When tungsten substituting for molybdenum (site 1 of 2) in Hg2Mo2O7 (#2) (1 in 8) is calculated with vdW-DF2 (remark: doubtful: it includes the strain energy of another functional's geometry), the substitution energy is -0.78 eV. When CaAg2GeS4 (I222) is calculated with PET-OMAD-S (machine-learned potential), the volume is 21.0 Å³/atom. When the (1 0 0) face of TiAg4 (#87) (6.4 Å film) is calculated with HSE06 hybrid DFT, the density of states within about 0.2 eV of the Fermi level is 0.637 states/eV per atom. When Co substituting for Pt (site 5 of 6) in Pt6Pd4Si5 (C2) (1 in 12) is calculated with BEEF-vdW, the density of states within about 0.4 eV of the Fermi level is 0.367 states/eV per atom. We ran SevenNet-l3i5 (machine-learned potential) on an isolated sheet of HfVS2TeSe and found that its energy of mixing from HfVS2Te2 and HfVS2Se2 as such sheets is 0.058 meV/atom. When a neutral calcium-on-silicon antisite defect (site 2 of 3) in Ca2RuPt3Si4 (#115) (40-atom cell, from the pure elements) is calculated with GGA-PBEsol, the formation energy is 0.91 eV. We ran r2SCAN meta-GGA on arsenic substituting for manganese in CsCl-type NiMn (1 in 16) and found that its substitution energy is 0.75 eV. When Mn4ZnGaC2 (#187) is calculated with r2SCAN meta-GGA, the density of states within about 0.4 eV of the Fermi level is 0.372 states/eV per atom, the spin polarisation near the Fermi level is -28.34 % and the largest spin moment on one atom is 2.554 μB. We ran GGA-PBEsol on a neutral Cu vacancy in Cu2CdSnS3Se (Cm) (32-atom cell, from the pure elements) and found that its formation energy is 0.74 eV. When the (10-10) face of hexagonal BaBr2 (7.3 Å film) is calculated with HSE06 hybrid DFT, the calculated smallest direct gap is 5.794 eV. When a neutral cadmium monovacancy (next to 4 S) in Cd6S4SeTe (#146) (24-atom cell) is calculated with DSH, the calculated widest gap near the Fermi level is 1.726 eV and the calculated gap between filled and empty levels is 0.000 eV. We ran r2SCAN meta-GGA on a neutral selenium-on-sulfur antisite defect in ordered BaS0.25Se0.75 (#166) (32-atom cell, from the pure elements) and found that its formation energy is 0.12 eV. We ran GGA-PBEsol on the (1 0 0) face of Ca4Pd2N (#139) (11.7 Å film) and found that its mean distance to the nearest neighbour is 2.517 Å, its distance between the film's outermost nuclei is 9.704 Å and its shortest distance between two atoms is 2.294 Å. We ran optB88-vdW on titanium substituting for hafnium (site 1 of 3) in Hf5C4N (#12) (1 in 15) and found that its density of states within about 0.4 eV of the Fermi level is 0.169 states/eV per atom. When the (10-10) face of ZrNbMn4 (#164) (4.2 Å film) is calculated with r2SCAN meta-GGA, the work function is 3.66 eV. When Zn7S2Te5 (#160) is calculated with HSE06 hybrid DFT, the calculated widest gap near the Fermi level is 1.269 eV and the calculated gap between filled and empty levels is 1.269 eV.